Relaxed structures from a DFT study of interstitial V at the Frank partial of interstitial type in Si (Fd-3m)

They can include metastable forms and reference structures, such as a clean host or a free molecule. Learned potentials proposed many of the starting structures, and made any amorphous part.

The host after the guest has left (Si624), relaxed in r2SCAN:
624
Lattice="20.0514 -20.3168 -0.0005 20.2121 20.3168 -0.0013 0 0 15.3992" pbc="T T T"
Si 25.356 -12.391 0.02
Si 18.651 -9.76 0.019
Si 14.117 -9.168 0.006
Si 20.901 -9.006 0.036
Si 14.136 -6.776 0.04
Si 32.259 -3.925 0.029
Si 27.825 2.942 0.044
Si 23.271 3.564 0.046
Si 23.304 5.943 0.02
Si 18.8 9.02 0.031
Si 21.045 9.778 0.004
Si 14.351 12.385 0.04
Si 16.627 12.952 0.004
Si 25.375 -10.048 0.053
Si 27.657 -9.522 0.096
Si 27.674 -7.141 0.11
Si 20.93 -6.655 0.068
Si 23.21 -5.958 0.086
Si 16.37 -5.903 0.06
Si 23.237 -3.579 0.114
Si 16.38 -3.524 0.104
Si 11.802 -2.813 0.115
Si 25.514 -2.848 0.143
Si 18.655 -2.74 0.104
Si 28.975 -1.279 0.147
Si 18.668 -0.367 0.141
Si 25.408 -0.418 0.143
Si 20.919 0.388 0.104
Si 21.003 2.761 0.076
Si 16.444 3.6 0.116
Si 16.493 5.974 0.085
Si 9.777 6.559 0.126
Si 18.769 6.67 0.056
Si 12.045 7.126 0.111
Si 12.049 9.502 0.1
Si 14.33 10.043 0.061
Si 29.968 -6.681 0.155
Si 14.161 2.886 0.153
Si 9.756 4.163 0.172
Si 29.973 -4.337 0.28
Si 14.172 0.467 0.263
Si 11.913 -0.297 0.42
Si 27.516 0.559 0.658
Si 8.308 -1.336 1.482
Si 6.022 -1.133 1.612
Si 5.954 1.128 1.669
Si 31.396 1.315 1.71
Si 19.742 -19.145 1.782
Si 6.392 -4.763 1.845
Si 8.51 -3.633 1.842
Si 35.907 -1.964 1.815
Si 33.807 -1.138 1.78
Si 33.688 1.125 1.765
Si 3.845 1.959 1.76
Si 37.803 1.977 1.777
Si 31.187 3.639 1.847
Si 22.138 16.015 1.845
Si 22.1 18.356 1.752
Si 19.955 19.162 1.782
Si 24.115 -16.058 1.881
Si 17.556 -15.996 1.86
Si 19.752 -15.2 1.872
Si 26.441 -13.251 1.944
Si 13.079 -13.216 1.879
Si 19.756 -12.867 1.906
Si 15.262 -12.237 1.899
Si 21.992 -12.133 1.923
Si 15.274 -9.878 1.928
Si 10.811 -9.568 1.891
Si 17.503 -9.021 1.946
Si 10.859 -7.191 1.887
Si 33.356 -4.756 1.949
Si 35.647 -4.261 1.906
Si 26.63 3.794 1.904
Si 6.359 4.741 1.903
Si 33.305 4.773 1.855
Si 26.666 6.175 1.901
Si 28.834 7.241 1.876
Si 22.191 9.045 1.931
Si 28.886 9.612 1.882
Si 24.417 9.908 1.907
Si 17.715 12.15 1.929
Si 24.432 12.262 1.884
Si 19.946 12.887 1.901
Si 26.618 13.229 1.865
Si 19.946 15.218 1.872
Si 28.745 -10.445 2.024
Si 22.023 -9.795 1.957
Si 24.301 -9.16 1.977
Si 24.344 -6.788 2.003
Si 17.521 -6.66 1.981
Si 26.633 -6.153 2.026
Si 12.981 -6.032 1.968
Si 19.783 -5.883 1.994
Si 26.686 -3.727 2.045
Si 12.969 -3.596 2.03
Si 19.807 -3.521 2.028
Si 22.088 -2.78 2.037
Si 15.229 -2.74 2.038
Si 22.012 -0.405 2.033
Si 24.223 0.381 2.013
Si 17.585 2.797 2.042
Si 24.415 2.79 1.967
Si 19.868 3.535 2.01
Si 19.908 5.898 1.982
Si 13.109 6.196 2.04
Si 22.165 6.685 1.955
Si 15.387 6.819 2.01
Si 8.693 7.494 2.036
Si 15.415 9.18 1.986
Si 17.688 9.816 1.956
Si 10.973 10.391 2.041
Si 13.275 13.235 1.973
Si 31.037 -7.569 2.069
Si 28.95 -2.952 2.136
Si 17.561 0.421 2.094
Si 10.788 3.156 2.131
Si 13.068 3.792 2.071
Si 15.299 -0.345 2.161
Si 10.874 0.719 2.422
Si 27.491 0.692 3.103
Si 8.826 -0.063 3.345
Si 5.042 -1.922 3.558
Si 7.149 1.598 3.59
Si 20.755 -18.34 3.712
Si 32.641 -1.603 3.717
Si 2.889 -1.153 3.67
Si 36.893 -1.147 3.732
Si 31.011 0.1 3.65
Si 2.842 1.159 3.685
Si 36.843 1.166 3.715
Si 34.693 1.934 3.675
Si 18.971 18.352 3.723
Si 20.828 -15.997 3.793
Si 23.045 -15.258 3.808
Si 16.467 -15.227 3.792
Si 16.435 -12.905 3.821
Si 23.079 -12.944 3.845
Si 18.647 -12.094 3.835
Si 11.959 -10.228 3.818
Si 9.712 -6.538 3.804
Si 5.188 -4.212 3.762
Si 9.731 -4.149 3.79
Si 27.825 3.008 3.768
Si 7.44 3.883 3.824
Si 29.97 4.196 3.768
Si 34.512 4.228 3.779
Si 29.988 6.578 3.794
Si 32.126 7.726 3.802
Si 25.57 9.214 3.841
Si 27.74 10.26 3.812
Si 21.054 12.119 3.829
Si 27.788 12.622 3.795
Si 23.264 12.933 3.806
Si 16.663 15.261 3.831
Si 23.23 15.253 3.775
Si 18.875 16.011 3.798
Si 25.359 -12.386 3.868
Si 25.38 -10.042 3.9
Si 18.657 -9.752 3.868
Si 27.665 -9.513 3.941
Si 14.12 -9.164 3.855
Si 20.907 -8.998 3.884
Si 27.678 -7.128 3.949
Si 14.138 -6.773 3.89
Si 20.941 -6.645 3.913
Si 16.373 -5.9 3.91
Si 23.225 -5.947 3.926
Si 32.276 -3.887 3.872
Si 25.574 -2.824 3.949
Si 28.964 -0.892 3.88
Si 25.475 -0.382 3.857
Si 21.019 2.758 3.937
Si 23.291 3.553 3.908
Si 23.315 5.933 3.881
Si 16.491 5.976 3.936
Si 18.767 6.672 3.907
Si 25.541 6.831 3.861
Si 18.798 9.022 3.882
Si 21.044 9.78 3.856
Si 14.33 10.04 3.913
Si 14.355 12.38 3.893
Si 16.63 12.948 3.858
Si 29.955 -6.59 3.973
Si 29.966 -4.199 4.01
Si 23.279 -3.564 3.951
Si 16.383 -3.521 3.956
Si 11.801 -2.813 3.966
Si 18.66 -2.738 3.958
Si 18.696 -0.365 4.015
Si 20.963 0.386 3.991
Si 14.159 2.888 4.004
Si 16.443 3.601 3.968
Si 9.753 4.163 4.023
Si 9.775 6.559 3.977
Si 12.045 7.121 3.969
Si 12.05 9.493 3.963
Si 14.169 0.468 4.114
Si 11.91 -0.297 4.27
Si 8.304 -1.335 5.331
Si 6.017 -1.132 5.461
Si 5.947 1.129 5.521
Si 31.521 1.381 5.543
Si 19.762 -19.144 5.646
Si 33.832 -1.13 5.632
Si 33.784 1.136 5.613
Si 3.835 1.961 5.613
Si 22.107 18.356 5.611
Si 19.963 19.163 5.646
Si 24.113 -16.057 5.731
Si 17.561 -15.994 5.715
Si 19.755 -15.2 5.724
Si 13.085 -13.203 5.727
Si 15.269 -12.228 5.748
Si 10.813 -9.574 5.743
Si 10.86 -7.195 5.738
Si 6.39 -4.761 5.696
Si 8.508 -3.631 5.692
Si 35.925 -1.967 5.665
Si 37.829 1.981 5.652
Si 31.186 3.673 5.694
Si 33.309 4.79 5.706
Si 28.84 7.221 5.729
Si 28.889 9.599 5.735
Si 24.429 12.269 5.735
Si 26.617 13.231 5.716
Si 19.947 15.217 5.726
Si 22.139 16.015 5.698
Si 26.441 -13.247 5.793
Si 19.755 -12.869 5.757
Si 21.99 -12.14 5.773
Si 15.279 -9.871 5.778
Si 22.015 -9.804 5.806
Si 24.29 -9.178 5.826
Si 17.509 -9.014 5.796
Si 17.53 -6.653 5.83
Si 12.982 -6.034 5.819
Si 19.795 -5.875 5.841
Si 33.352 -4.755 5.792
Si 35.646 -4.26 5.756
Si 24.466 2.775 5.826
Si 26.723 3.625 5.783
Si 6.358 4.744 5.752
Si 19.907 5.899 5.832
Si 26.716 6.066 5.771
Si 22.165 6.684 5.804
Si 22.19 9.045 5.781
Si 15.415 9.181 5.838
Si 17.688 9.816 5.808
Si 24.413 9.917 5.76
Si 17.716 12.15 5.784
Si 19.946 12.887 5.754
Si 13.27 13.239 5.817
Si 28.743 -10.437 5.873
Si 31.02 -7.516 5.902
Si 24.319 -6.814 5.851
Si 26.598 -6.193 5.869
Si 26.645 -3.783 5.891
Si 12.969 -3.597 5.88
Si 19.829 -3.51 5.872
Si 22.123 -2.777 5.876
Si 15.229 -2.741 5.888
Si 22.172 -0.399 5.886
Si 17.555 0.421 5.943
Si 24.461 0.383 5.873
Si 17.585 2.797 5.892
Si 19.869 3.536 5.859
Si 13.067 3.791 5.923
Si 13.108 6.195 5.895
Si 15.387 6.82 5.861
Si 8.693 7.499 5.886
Si 10.964 10.426 5.884
Si 15.295 -0.346 6.01
Si 10.787 3.155 5.981
Si 28.962 -3.333 6.067
Si 29.018 -0.976 6.293
Si 10.873 0.719 6.272
Si 8.825 -0.063 7.193
Si 30.941 -0.002 7.32
Si 5.046 -1.921 7.411
Si 7.15 1.6 7.438
Si 32.627 -1.626 7.538
Si 2.894 -1.15 7.526
Si 2.842 1.162 7.546
Si 34.707 1.942 7.548
Si 20.753 -18.339 7.582
Si 20.827 -15.997 7.647
Si 16.465 -15.225 7.643
Si 5.188 -4.21 7.613
Si 9.731 -4.15 7.638
Si 36.882 -1.148 7.595
Si 36.85 1.165 7.583
Si 29.964 4.172 7.633
Si 34.509 4.234 7.632
Si 29.985 6.561 7.65
Si 27.789 12.619 7.644
Si 23.23 15.253 7.628
Si 18.871 16.012 7.649
Si 18.963 18.354 7.582
Si 23.044 -15.259 7.66
Si 16.433 -12.904 7.672
Si 23.077 -12.945 7.696
Si 25.357 -12.389 7.72
Si 18.646 -12.096 7.686
Si 11.958 -10.234 7.67
Si 18.654 -9.755 7.719
Si 14.12 -9.167 7.706
Si 20.903 -9.005 7.734
Si 14.14 -6.774 7.739
Si 9.712 -6.54 7.653
Si 32.273 -3.907 7.722
Si 27.904 2.824 7.712
Si 23.302 3.548 7.748
Si 7.44 3.886 7.673
Si 23.32 5.928 7.724
Si 25.55 6.815 7.686
Si 32.124 7.717 7.654
Si 18.799 9.021 7.732
Si 25.575 9.203 7.676
Si 21.044 9.779 7.705
Si 27.743 10.255 7.66
Si 21.055 12.119 7.679
Si 14.348 12.386 7.742
Si 23.264 12.935 7.658
Si 16.625 12.951 7.709
Si 16.657 15.264 7.683
Si 25.374 -10.047 7.751
Si 27.658 -9.518 7.793
Si 27.663 -7.135 7.804
Si 20.932 -6.654 7.765
Si 23.213 -5.966 7.779
Si 16.376 -5.9 7.758
Si 23.258 -3.589 7.804
Si 16.39 -3.521 7.802
Si 25.547 -2.885 7.82
Si 11.801 -2.814 7.815
Si 18.67 -2.738 7.801
Si 25.551 -0.46 7.85
Si 18.716 -0.366 7.841
Si 20.996 0.383 7.802
Si 21.029 2.756 7.777
Si 16.444 3.601 7.816
Si 16.492 5.975 7.786
Si 9.775 6.562 7.826
Si 18.768 6.671 7.757
Si 12.041 7.135 7.815
Si 12.043 9.516 7.809
Si 14.327 10.045 7.762
Si 29.949 -6.634 7.873
Si 27.829 0.274 7.944
Si 14.16 2.885 7.853
Si 9.753 4.165 7.872
Si 29.976 -4.271 7.964
Si 14.169 0.466 7.962
Si 11.91 -0.297 8.12
Si 8.308 -1.335 9.18
Si 6.023 -1.132 9.312
Si 31.386 1.302 9.306
Si 5.954 1.129 9.371
Si 33.676 1.13 9.42
Si 19.743 -19.143 9.514
Si 6.392 -4.763 9.545
Si 8.509 -3.632 9.541
Si 35.88 -1.959 9.517
Si 33.774 -1.131 9.477
Si 3.845 1.962 9.466
Si 37.803 1.978 9.529
Si 31.182 3.622 9.536
Si 22.136 16.02 9.547
Si 22.106 18.359 9.462
Si 19.962 19.164 9.5
Si 24.116 -16.055 9.582
Si 17.553 -15.996 9.569
Si 19.749 -15.202 9.576
Si 13.076 -13.219 9.579
Si 26.441 -13.247 9.645
Si 19.752 -12.871 9.609
Si 15.26 -12.238 9.6
Si 21.987 -12.142 9.625
Si 15.274 -9.879 9.629
Si 10.812 -9.576 9.592
Si 17.503 -9.02 9.646
Si 10.861 -7.196 9.587
Si 33.345 -4.755 9.647
Si 35.638 -4.258 9.61
Si 26.698 3.649 9.605
Si 6.36 4.745 9.602
Si 33.298 4.769 9.562
Si 26.703 6.08 9.607
Si 22.169 6.682 9.649
Si 28.839 7.214 9.581
Si 22.193 9.042 9.628
Si 28.889 9.594 9.586
Si 24.419 9.904 9.602
Si 17.714 12.151 9.631
Si 24.433 12.26 9.58
Si 19.945 12.888 9.602
Si 26.618 13.229 9.564
Si 19.945 15.218 9.575
Si 28.743 -10.438 9.725
Si 22.012 -9.807 9.658
Si 24.288 -9.18 9.679
Si 24.313 -6.817 9.706
Si 17.524 -6.658 9.681
Si 26.594 -6.202 9.733
Si 12.982 -6.035 9.667
Si 19.787 -5.882 9.693
Si 12.971 -3.598 9.728
Si 19.82 -3.518 9.725
Si 22.11 -2.786 9.73
Si 15.232 -2.741 9.734
Si 22.106 -0.408 9.738
Si 24.363 0.367 9.726
Si 17.589 2.796 9.737
Si 24.45 2.766 9.673
Si 19.874 3.532 9.702
Si 19.911 5.896 9.678
Si 13.108 6.194 9.736
Si 15.385 6.82 9.708
Si 8.694 7.499 9.737
Si 15.414 9.182 9.685
Si 17.686 9.817 9.656
Si 13.265 13.238 9.672
Si 31.017 -7.525 9.79
Si 26.623 -3.795 9.758
Si 17.571 0.419 9.779
Si 10.786 3.156 9.829
Si 13.066 3.791 9.768
Si 10.965 10.419 9.751
Si 28.901 -3.177 9.879
Si 15.305 -0.347 9.852
Si 28.813 -0.723 10.049
Si 10.873 0.72 10.12
Si 8.828 -0.064 11.043
Si 30.798 0.009 11.163
Si 5.05 -1.922 11.261
Si 7.155 1.599 11.288
Si 20.764 -18.338 11.43
Si 32.532 -1.613 11.368
Si 2.898 -1.152 11.375
Si 36.866 -1.147 11.435
Si 2.85 1.16 11.394
Si 36.757 1.165 11.435
Si 34.575 1.907 11.402
Si 18.95 18.355 11.427
Si 20.831 -15.996 11.496
Si 23.047 -15.256 11.509
Si 16.449 -15.239 11.496
Si 16.422 -12.916 11.524
Si 23.079 -12.943 11.547
Si 18.636 -12.103 11.537
Si 11.957 -10.238 11.52
Si 9.712 -6.54 11.501
Si 5.189 -4.211 11.461
Si 9.732 -4.15 11.487
Si 7.441 3.884 11.523
Si 29.965 4.147 11.479
Si 34.489 4.21 11.489
Si 29.988 6.545 11.5
Si 25.549 6.811 11.539
Si 32.119 7.712 11.503
Si 25.574 9.2 11.526
Si 21.043 9.78 11.55
Si 27.741 10.256 11.508
Si 21.055 12.119 11.526
Si 27.789 12.619 11.492
Si 23.263 12.936 11.499
Si 16.657 15.265 11.532
Si 23.231 15.254 11.472
Si 18.87 16.013 11.499
Si 25.36 -12.386 11.571
Si 25.378 -10.041 11.604
Si 18.649 -9.761 11.569
Si 27.665 -9.514 11.647
Si 14.117 -9.17 11.556
Si 20.898 -9.009 11.585
Si 14.137 -6.777 11.59
Si 20.928 -6.657 11.617
Si 23.209 -5.966 11.634
Si 16.372 -5.903 11.609
Si 32.255 -3.9 11.574
Si 27.582 0.473 11.622
Si 21.021 2.756 11.628
Si 27.835 2.91 11.551
Si 23.293 3.55 11.597
Si 23.317 5.929 11.573
Si 16.491 5.975 11.632
Si 18.767 6.671 11.601
Si 18.798 9.021 11.578
Si 14.33 10.042 11.612
Si 14.352 12.383 11.59
Si 16.627 12.951 11.558
Si 27.662 -7.127 11.663
Si 29.925 -6.542 11.719
Si 23.251 -3.587 11.663
Si 16.384 -3.523 11.652
Si 25.541 -2.875 11.688
Si 11.802 -2.814 11.663
Si 18.66 -2.74 11.651
Si 18.697 -0.368 11.696
Si 25.432 -0.449 11.698
Si 20.966 0.382 11.663
Si 14.159 2.886 11.699
Si 16.443 3.6 11.661
Si 9.754 4.163 11.722
Si 9.776 6.559 11.676
Si 12.046 7.118 11.662
Si 12.051 9.489 11.654
Si 29.936 -4.119 11.835
Si 14.17 0.466 11.804
Si 11.912 -0.297 11.964
Si 8.312 -1.335 13.03
Si 6.025 -1.133 13.162
Si 5.959 1.128 13.221
Si 31.183 1.208 13.237
Si 19.736 -19.145 13.344
Si 35.849 -1.95 13.346
Si 33.727 -1.142 13.302
Si 33.525 1.114 13.298
Si 3.851 1.961 13.314
Si 37.793 1.974 13.348
Si 22.104 18.355 13.308
Si 19.96 19.162 13.341
Si 24.117 -16.056 13.431
Si 17.556 -16 13.413
Si 19.751 -15.202 13.423
Si 13.061 -13.237 13.43
Si 15.249 -12.248 13.45
Si 10.811 -9.575 13.441
Si 10.859 -7.196 13.436
Si 6.392 -4.761 13.393
Si 8.511 -3.631 13.39
Si 31.133 3.566 13.413
Si 33.264 4.742 13.411
Si 28.839 7.216 13.428
Si 28.888 9.595 13.432
Si 24.41 9.92 13.44
Si 24.429 12.27 13.423
Si 26.618 13.232 13.411
Si 19.947 15.217 13.423
Si 22.139 16.014 13.396
Si 26.442 -13.249 13.494
Si 19.752 -12.871 13.457
Si 21.988 -12.14 13.474
Si 15.269 -9.887 13.479
Si 22.014 -9.804 13.508
Si 24.291 -9.175 13.53
Si 17.499 -9.025 13.497
Si 17.52 -6.662 13.531
Si 12.98 -6.035 13.517
Si 19.783 -5.883 13.545
Si 33.346 -4.755 13.496
Si 35.635 -4.253 13.453
Si 24.433 2.781 13.528
Si 19.863 3.537 13.549
Si 26.686 3.662 13.493
Si 6.361 4.743 13.452
Si 19.904 5.899 13.525
Si 26.698 6.089 13.469
Si 22.161 6.687 13.494
Si 22.188 9.047 13.474
Si 15.416 9.18 13.535
Si 17.689 9.814 13.506
Si 17.716 12.149 13.48
Si 19.946 12.887 13.452
Si 13.269 13.238 13.515
Si 28.744 -10.442 13.576
Si 31.024 -7.539 13.59
Si 24.319 -6.809 13.56
Si 26.602 -6.185 13.589
Si 26.626 -3.767 13.639
Si 12.968 -3.598 13.578
Si 19.809 -3.519 13.575
Si 22.095 -2.782 13.584
Si 15.227 -2.741 13.584
Si 22.081 -0.404 13.597
Si 17.546 0.421 13.626
Si 24.325 0.387 13.6
Si 17.58 2.797 13.585
Si 13.069 3.788 13.619
Si 13.111 6.191 13.589
Si 15.388 6.818 13.559
Si 8.694 7.496 13.587
Si 10.968 10.41 13.571
Si 15.29 -0.346 13.701
Si 10.789 3.155 13.68
Si 28.905 -3.191 13.905
Si 10.878 0.718 13.97
Si 8.832 -0.065 14.894
Si 5.048 -1.923 15.108
Si 7.158 1.598 15.139
Si 2.897 -1.153 15.22
Si 30.9 -0.04 15.237
Si 2.847 1.159 15.235
Si 34.59 1.91 15.208
Si 20.759 -18.34 15.264
Si 20.829 -15.998 15.343
Si 16.454 -15.238 15.338
Si 5.189 -4.213 15.311
Si 9.731 -4.148 15.337
Si 32.617 -1.644 15.264
Si 36.853 -1.15 15.268
Si 36.766 1.163 15.256
Si 29.95 4.176 15.348
Si 34.496 4.212 15.322
Si 27.788 12.624 15.34
Si 23.233 15.249 15.324
Si 18.87 16.013 15.345
Si 18.941 18.356 15.263
Si 23.045 -15.259 15.359
Si 16.425 -12.915 15.369
Si 23.077 -12.946 15.396
Si 18.639 -12.101 15.384
Si 11.957 -10.234 15.369
Si 9.711 -6.537 15.351
Si 7.442 3.884 15.373
Si 29.985 6.565 15.352
Si 25.523 6.858 15.37
Si 32.12 7.719 15.355
Si 25.562 9.231 15.365
Si 27.739 10.263 15.353
Si 21.056 12.117 15.377
Si 23.266 12.93 15.354
Si 16.658 15.266 15.376
